A (001)-oriented surface of orthorhombic Ta₃N₅ (5.1 Å thick film) was studied in optB88-vdW (remark: doubtful: it includes the strain energy of another functional's geometry), where its surface energy equals 2.03 J/m^2. Within PBEsol, Pb₈PtPd (space group No. 21) is found to have a ρ of 12.08 g/cm3, a mean NN distance of 2.873 Å, an a-axis lattice constant of 6.677 Å, a length of lattice vector b of 12.12 Å, a c-axis length of 6.657 Å and a mean bond length at the Pt site for 8-fold coordination of 2.886 Å. Within LDA, a (110)-oriented surface of CoTi (space group No. 221) (12.5 Å thick film) (remark: doubtful) is found to have an electronic density of states near the Fermi level (within about 0.2 eV) of 1.004 states/eV per atom. Ti₂HfN₃ (space group No. 71) was studied in PBEsol, where its ρ equals 8.691 g/cm3, its mean NN distance equals 2.126 Å, its a-axis lattice constant equals 3.055 Å, its length of lattice vector b equals 4.319 Å, its c-axis length equals 9.160 Å and its mean bond length at the Hf site for 6-fold coordination equals 2.177 Å. PbFe₃Hf₃Ge₂ (space group No. 189) was studied in MS2 (remark: doubtful: it includes the strain energy of another functional's geometry), where its HfFeGe–HfFePb mixing energy (P6̄2m endmembers as reference) equals 48.26 meV atom⁻¹. YSc2N3 (space group I4/mmm) was studied in r2SCAN, where its stiffness matrix element C13 equals 97.84 GPa, its stiffness matrix element C33 equals 377.9 GPa, its stiffness matrix element C44 equals 153.2 GPa, its Hill-averaged Poisson ratio equals 0.192, its longitudinal wave speed cL in a polycrystal equals 8.911 km/s and its S-wave velocity of the polycrystalline material equals 5.499 km/s. A (010)-oriented surface of ordered PdGe₀.₅Si₀.₅ (space group No. 26) (18.8 Å thick film) was studied in LDA, where its work function φ equals 4.58 eV. Pt₂RhIrO₈ (space group No. 47) was studied in revPBE, where its electronic density of states near the Fermi level (within about 0.4 eV) equals 0.518 states/eV per atom.